First-principles data

crystal; space group; functional; result
C7H10F6O3; P21; DFT-HSE06; "calculated least direct gap 8.21 eV; calculated band gap with spin-orbit coupling 7.91 eV"
AuSb2Se; C2/m, no. 12; DFT-r2SCAN; "absorption of a small sphere in water (400 to 700 nm) 8.5 μm²/μm³; absorption of a small sphere in water (700 to 1350 nm) 1.4 μm²/μm³"
Ti2TcGa; P4/mmm, no. 123; DFT-r2SCAN; "electrons per atom (filled shells, Ga 4p) 2.6; band centre from the Fermi level (filled shells, Ga 4p) -3.04 eV"
Mo2Rh6Pt; C2/m, no. 12; DFT-r2SCAN; "states at the Fermi level per eV per atom of its element (Mo 4d) 0.89; states at the Fermi level per eV per atom of its element (Rh 4d) 0.82; states at the Fermi level per eV per atom of its element (Pt 5d) 0.67"
Cs2Cd3Br8; C2/m; r²SCAN+rVV10; "field gradient Vzz (Cs) -9.31 ×10²¹ V/m²; field gradient's asymmetry (Cs) 0.28; quadrupole coupling size (Cs) 0.772 MHz; highest NQR line (Cs) 0.164 MHz"
CaTiNi2; P4/mmm, no. 123; DFT-r2SCAN; mean interband ε2 from 800 to 2500 nm 37
YScRuIn; P4mm; DFT-r2SCAN; "wavelength (dip in reflectance) 410 nm; reflectance (dip in reflectance) 45 %"
Ac2Au4ZnSi3; P-4m2, no. 115; DFT-r2SCAN; "interband ε2 (3 eV) 12; interband ε2 (5 eV) 7.3"
CrRhPt2; P4/mmm, no. 123; DFT-r2SCAN; bulk modulus 237 GPa
Hf6RhGa2; P-62m, no. 189; DFT-r2SCAN; "mean Bader charge (Hf) 0.92 e; mean Bader charge (Rh) -2.35 e; mean Bader charge (Ga) -1.59 e"
Li2ScHfPd2In2; P-4m2, no. 115; DFT-r2SCAN; "permittivity at 633 nm (ε1) 9.0; permittivity at 633 nm (ε2) 23"
CaBiRh2O6; R3, no. 146; DFT-HSE06; calculated least direct gap 0.73 eV
LiPuO2(PO4); P-1; DFT-r2SCAN; "sizes of spin moments (with spin-orbit coupling, Pu) 1.50 μB; net spin moment (with spin-orbit coupling) 1.86 μB per formula unit"
Sc6Au5In; Immm, no. 71; DFT-r2SCAN; "electrons per atom (filled shells, Sc 3d) 1.8; band centre from the Fermi level (filled shells, Sc 3d) -2.35 eV; electrons per atom (filled shells, Au 5d) 9.6; band centre from the Fermi level (filled shells, Au 5d) -5.22 eV; electrons per atom (filled shells, In 5s) 1.3; band centre from the Fermi level (filled shells, In 5s) -6.15 eV"
LiBi3O4Cl2; Amm2, no. 38; DFT-r2SCAN; "electron density of states mass 0.71 m_e; effective density of conduction states at 300 K 1.5e+19 per cm³; distance to the next conduction band 0.73 eV; hole mass 2.0 m_e; hole density of states mass 3.5 m_e; effective density of valence states at 300 K 1.6e+20 per cm³"
C13H12Cl2N4OPb; P-1, no. 2; r²SCAN+rVV10; electron effective mass 3.10 electron masses